crystal  space group  system  functional  remark  result
Mg₆PtGa₂  P6̄2m  point defect Cu(Pt), 16.7% Cu doping  r2SCAN  -  density of states within about 0.4 eV of the Fermi level 0.331 states/eV per atom
Sc₆IrTe₂  P31m  -  vdW-DF3-opt2  -  density of states within about 0.4 eV of the Fermi level 1.063 states/eV per atom
Ca4Ag2InGa  R-3m  -  r2SCAN+SOC  -  density of states within about 0.4 eV of the Fermi level 0.590 states/eV per atom
6R-tantalum(IV) sulfide  -  point defect N(S) (site 1 of 4), 1-in-16 replacement  HSE06+D3(BJ)  doubtful: the cells may differ in a second way, such as a distortion that only some of them made, so their differences needn't come from the stated change  density of states within about 0.4 eV of the Fermi level 0.332 states/eV per atom
ordered CuSn₀.₅Ge₀.₅O₃  Pmm2  -  PBEsol+D3(BJ)  -  density of states within about 0.4 eV of the Fermi level 0.394 states/eV per atom
PdCu₁₉  P4/mmm  -  PBEsol  -  density of states within about 0.4 eV of the Fermi level 0.310 states/eV per atom; shear modulus (Hill average) 61.89 GPa; Young's modulus (Hill average) 165.7 GPa; elastic constant C11 215.8 GPa; elastic constant C12 142.8 GPa; elastic constant C13 152.5 GPa
Co₂Au₁₀In₃Sn  Cm  -  r2SCAN  -  density of states within about 0.4 eV of the Fermi level 0.327 states/eV per atom; spin polarisation near the Fermi level -11.37 %; largest spin moment on one atom 1.984 μB
ScHf₃Zr₂  P6̄2m  neutral point defect Va(Zr), 48-atom simulation cell  optB88-vdW  -  density of states within about 0.4 eV of the Fermi level 0.992 states/eV per atom
ZnGa₃Al₁₂  P4/mmm  neutral point defect Al(Ga) (site 1 of 2), 32-atom simulation cell  HSE06  -  density of states within about 0.4 eV of the Fermi level 0.360 states/eV per atom
Ca₂CrPO₇  Cm  neutral point defect Va(O) (site 1 of 5), 33-atom simulation cell  PBEsol  -  density of states within about 0.4 eV of the Fermi level 0.209 states/eV per atom; spin polarisation near the Fermi level 98.03 %; net spin moment of the cell 5 μB; largest spin moment on one atom 1.742 μB
ScHfZr₆  Amm2  point defect Ti(Hf), 1-in-4 replacement  HISS  -  density of states within about 0.4 eV of the Fermi level 0.537 states/eV per atom
Sr₂Pt₄AlSi₃  C222  point defect Eu(Sr), 1-in-6 replacement  PBEsol  -  density of states within about 0.4 eV of the Fermi level 0.748 states/eV per atom; spin polarisation near the Fermi level 27.54 %; net spin moment of the cell 6.811 μB; largest spin moment on one atom 6.667 μB
Co2AgCu2Al5  Cm  neutral Cu interstitial, 30-atom cell  HISS  doubtful: the average over energy may be far from the value at the Fermi level itself, and can even change the other way  density of states within about 0.4 eV of the Fermi level 0.210 states/eV per atom
SrMg₄Ga₂  Cmmm  neutral point defect Va(Sr), 42-atom simulation cell  PBEsol  -  density of states within about 0.4 eV of the Fermi level 0.458 states/eV per atom
Hf₄CuP  P4/mcc  point defect Zn(Cu), 1-in-4 replacement  SOGGA  -  density of states within about 0.4 eV of the Fermi level 0.822 states/eV per atom
PbSi₃C₂Ge₂  Fmm2  -  PBEsol  -  density of states within about 0.4 eV of the Fermi level 0.279 states/eV per atom